compound  symmetry  case  theory  remark  mean electron effective mass [electron masses]
CO2  P42/mnm  -  rVV10  -  0.71
monoclinic MgNa$_{4}$Si$_{2}$Se$_{6}$  C2  -3% strain along [100], no Poisson relaxation  HSE06  -  0.70
AlB6Sb7  R3  -  TASK  -  0.29
defect chalcopyrite Al$_{2}$CdSe$_{4}$  I-4  +0.8% isotropic strain within the (001) plane  r²SCAN  -  0.21
C24H16S2  P21/c  at 0.5 GPa  SCC-DFTB+LJ (tight binding)  doubtful  5.68
orthorhombic In$_{3}$BP$_{2}$As$_{2}$  Cmm2  -  r2SCAN+D4  -  0.24
SnSi3O8  Immm  -2.25% uniaxial strain along [100], other dimensions held  PBEsol  -  0.37
Mg4CoSTe4  I-4  -  mBEEF  doubtful  2.81
monoclinic Sn$_{3}$HfO$_{8}$  C2/m  -  AM05  -  0.27
trigonal Zn$_{2}$BePbS$_{4}$  P3m1  fixed PbBeZn$_{2}$Se$_{4}$ cell  HLE17  -  1.28
Cu2CaSiS3Se  Cm  -  vdW-DF3-opt1  -  0.27
hexagonal SrHOCl  P6$_{3}$mc  -  r²SCAN  -  0.42
triclinic PdO$_{2}$F$_{2}$  P-1  +2.4% isotropic strain within the (100) plane  rev-vdW-DF2  -  2.02
monoclinic GaInBa$_{2}$O$_{5}$  Cm  -  LDA  -  0.31
orthorhombic ordered Mg$_{0.5}$Cd$_{0.5}$S$_{0.25}$Se$_{0.5}$Te$_{0.25}$  Amm2  -  r²SCAN  -  0.18
monoclinic Al$_{2}$GaP$_{3}$  Cc  -  PBEsol  doubtful  0.33
InGa3S4  R3m  at 4 GPa  r2SCAN+D3(BJ)  -  0.48
tetragonal ordered Ga$_{0.2}$Al$_{0.8}$As$_{0.8}$Sb$_{0.2}$  I-4m2  -  PBEsol  -  0.11
BaCuPO4  I-4  -  PBEsol  -  0.51
tetragonal AuLiRb$_{2}$H$_{6}$  I4/mmm  uniaxial strain ∥ [100]: -1%  PBEsol+D3  doubtful  0.88
trigonal PbBa$_{2}$S$_{3}$  P-3m1  -  LDA  -  0.33
M'-TaLuO$_{4}$  P2/c  -  PBEsol  -  1.85
chalcopyrite GaLiSe$_{2}$  -  -  r2SCAN-L  -  0.29
orthorhombic C$_{4}$H$_{10}$NO$_{5}$Re  Pca2$_{1}$  under 0.5 GPa  HSEsol+SOC  doubtful  9.30
tetragonal Pb$_{2}$HfCaO$_{6}$  P4mm  -  SCAN  -  0.28
monoclinic ZnKSbBr$_{2}$Cl$_{4}$  C2  -  SCAN+rVV10  -  1.21
rhombohedral TaLaBa$_{2}$O$_{6}$  R-3  -  PBEsol  doubtful  0.84
MgZnSe2  R3m  +0.8% biaxial strain in the (10-10) plane  r²SCAN  -  0.16
orthorhombic Pb$_{3}$O$_{4}$  Pbam  uniaxial strain ∥ [100]: -0.5%  HSE06  -  0.47
cubic TiHfYKO$_{6}$  F-43m  fixed KLaHfTiO$_{6}$ cell  HSE06  -  0.53
Ga2STe2  C2/m  +3.6% shear strain between [001] and [010]  r2SCAN+D3(BJ)  doubtful  0.30
C2H6N10O2  P-1  -1% biaxial strain in the (001) plane  r2SCAN+D4  doubtful  4.48